Compound; Symmetry; Functional; Result
tetragonal Al2Te4Se; I4/m, no. 87; r²SCAN; "hole conductivity effective mass (directional harmonic mean) 0.464 m₀; frequency of the highest optical mode at Γ in the computed cell 346.7 cm⁻¹; energy relative to the composition-weighted average of Al2Se5 and Al2Te5 in their I4/m forms 98.35 meV atom⁻¹"
RbAg2AuS2; C2/m; GGA-PBEsol; formation energy per atom -0.42 eV/atom
monoclinic Pb2Sn3HgTe6; Cm, no. 8; r²SCAN; formation energy per atom -0.30 eV/atom
tetragonal SrAgO2; P4/mmm, no. 123; PET-OMAD-S (machine-learned potential); lowest zone-centre optic mode frequency (negative when imaginary) 83.65 cm⁻¹